When rhenium (0001)/molybdenum mononitride (0001) is calculated with r2SCAN+rVV10, the work of separation W_sep is 4.08 J/m2, the work of adhesion (capped at twice the metal surface energy) is 4.08 J/m2, the contact angle is 74.1 ° and the interface distance d_int is 1.06 angstrom.

When tetragonal magnesium fluoride (110)/cubic cesium hydride (100), fit 2 is calculated with r2SCAN+rVV10, the work of separation W_sep is 0.542 J/m2, the shortest interatomic distance across the interface is 1.86 angstrom and the interfacial dipole energy is 2.89 eV.

When orthorhombic nickel monosilicide (001)/tetragonal zinc fluoride (100) is calculated with r2SCAN+rVV10 (remark: this method failed a lab check: work of separation), the work of separation W_sep is 1.27 J/m2.

We ran r2SCAN+rVV10 on rhenium (0001)/rutile-structured titanium dioxide (101) (remark: this method failed a lab check: a work of adhesion's change between two substrates) and found that its work of separation W_sep is 1.69 J/m2, its work of adhesion (capped at twice the metal surface energy) is 1.69 J/m2 and its contact angle is 118 °.

When cubic scandium monoselenide (100)/hexagonal zirconium (0001) is calculated with r2SCAN+rVV10, the work of separation W_sep is 2.08 J/m2, the shortest interatomic distance across the interface is 2.82 angstrom and the work function of ScSe minus that of Zr is -1.36 eV.

When P6/mmm TiB2(10-11) on Fm-3m MgO(100), fit 2 is calculated with r2SCAN+rVV10 (remark: this method failed a lab check: work of separation), the work of separation W_sep is 1.09 J/m2.

When Fm-3m Au(100) on Pm-3m KTaO3(100) is calculated with r2SCAN+rVV10 (remark: this method failed a lab check: work of separation), the work of separation W_sep is 0.346 J/m2.

When hexagonal hafnium (0001)/B2 TmTl (111) is calculated with r2SCAN+rVV10, the work of separation W_sep is 2.73 J/m2, the shortest interatomic distance across the interface is 2.78 angstrom and the work function of Hf minus that of TmTl is 1.73 eV.

We ran r2SCAN+rVV10 on Fm-3m NaF(100) on Fm-3m CsH(100) and found that its work of separation W_sep is 0.271 J/m2, its shortest interatomic distance across the interface is 2.55 angstrom and its interfacial dipole energy is 0.595 eV.

When hexagonal tantalum disulfide (0001)/Cu3Au-type NbIr3 (100), fit 2 is calculated with r2SCAN+rVV10, the work of separation W_sep is 2.76 J/m2, the shortest interatomic distance across the interface is 2.26 angstrom and the work function of TaS2 minus that of NbIr3 is 0.980 eV.

We ran r2SCAN+rVV10 on Cu3Au-type NbIr3 (110)/cubic TaIr3 (110), fit 2 and found that its work of separation W_sep is 7.71 J/m2, its shortest interatomic distance across the interface is 2.74 angstrom and its work function of NbIr3 minus that of TaIr3 is 0.548 eV.

When orthorhombic Bi2MoO6 (100)/cubic strontium titanate (100) is calculated with r2SCAN+rVV10, the work of separation W_sep is 1.50 J/m2, the shortest interatomic distance across the interface is 1.94 angstrom and the interfacial dipole energy is 0.331 eV.

We ran r2SCAN+rVV10 on orthorhombic lanthanum yttrium oxide (100)/cubic cobalt chromite (110) and found that its work of separation W_sep is 2.62 J/m2, its shortest interatomic distance across the interface is 1.91 angstrom and its interfacial dipole energy is -1.81 eV.

When cubic calcium (111)/D019 trititanium aluminide (0001) is calculated with r2SCAN+rVV10, the work of separation W_sep is 2.19 J/m2, the shortest interatomic distance across the interface is 2.97 angstrom and the work function of Ca minus that of Ti3Al is -1.14 eV.

We ran r2SCAN+rVV10 on Fm-3m LiI(110) on P-62m SrP(10-10) and found that its work of separation W_sep is 0.691 J/m2, its shortest interatomic distance across the interface is 2.41 angstrom and its interfacial dipole energy is 0.425 eV.

We ran r2SCAN+rVV10 on rhombohedral antimony (01-15)/cubic calcium oxide (100) (remark: this method failed a lab check: work of separation) and found that its work of separation W_sep is 0.319 J/m2.